Calculated properties

| Compound | Space group | Method | Remark | Result | measured |
|---|---|---|---|---|---|
| MnTlO3 | C2/c | DFT-HSE06 | - | max abs(m) in Mn atomic spheres 3.34 μ_B | - |
| VPdTe6 | P-1 | r2SCAN+rVV10 | - | ħω_p 1.98 eV; v_F,rms 3.17 ×10⁵ m/s; bulk resistivity × electron mean free path 42.7 ×10⁻¹⁶ Ω m²; lowest Drude plasma frequency 1.69 eV; max. plasma freq. 2.30 eV; ρ_0λ along the best axis 33.0 ×10⁻¹⁶ Ω m² | - |
| CrV3Hf2 | R-3m | DFT-r2SCAN | - | DOS at E_F with SOC 1.38 per eV per atom; cohesive energy per atom with spin-orbit coupling (SOC) 4.90 eV/atom | - |
| SnK4O4 | P-1 | DFT-r2SCAN | - | modulus of elasticity in shear 15.6 GPa; Young's modulus E 41.3 GPa; Poisson's coefficient ν 0.32; volumetric mass density 3.13 g cm⁻³; bulk modulus of elasticity 37.8 GPa; universal anisotropy 0.57 | density = 3.12 g/cm³ |
| Pt2RhSc3 | Cmmm | DFT-r2SCAN | - | average QTAIM atomic volume of Sc 10.1 Å^3; average QTAIM atomic volume of Rh 23.2 Å^3; average QTAIM atomic volume of Pt 25.3 Å^3 | - |
| In2TiMg | P4/mmm | DFT-r2SCAN | - | ε_2 at 3 eV excluding the intraband (Drude) term 23; ε_2 at 5 eV excluding the intraband (Drude) term 4.3 | - |
| ZnZr6Mg | P4/mmm | DFT-r2SCAN | - | V/N 21 Å3/atom | - |
| YAu8Al2 | C2/m | DFT-r2SCAN | - | V/N 18 Å3/atom | - |
| CrNb2Si2 | P4/mbm | DFT-r2SCAN | - | heat of formation -0.5 eV/atom | - |
| Al3O3N | Pnma | DFT-HSE06 | - | calculated band-gap energy 5.9 eV | - |
| C3H12BN | P21/c | r2SCAN+rVV10 | - | hole effective mass along the c axis 6.5 m_e; m_h* (∥ b) 13 m_e | - |
| Mo6TmSe8 | R-3 | DFT-r2SCAN | - | CIELAB lightness 73; CIELAB a* (+ red, − green) 1; b* value 3; CIELAB chroma C* 3 | - |
| RbAuSb | Imma | DFT-HSE06 | - | calculated band gap including spin-orbit coupling 0.00 eV | - |
| Rh4Zr3 | R-3 | DFT-r2SCAN | metallic, and in good metals electrons carry most of the heat | Wiedemann–Franz electronic thermal conductivity at room temperature 5.4 W/(m·K); Pugh's ratio B/G 8.03; longitudinal elastic wave velocity (v_l) 4.69 km s⁻¹; transverse sound velocity 1.53 km s⁻¹; mean acoustic wave velocity 1.75 km s⁻¹; θ_Debye 202 K; amorphous limit of the lattice thermal conductivity 0.65 W/(m·K) | - |
| Ir2Cu3Zn4 | C2/m | DFT-r2SCAN | - | C46 -11.3 GPa | - |
| Pt4TiZr2Sb4 | I-42m | DFT-r2SCAN | - | Ti NQCC (absolute value) 6.44 MHz; highest zero-field quadrupole resonance frequency of the Ti nuclei 1.38 MHz | - |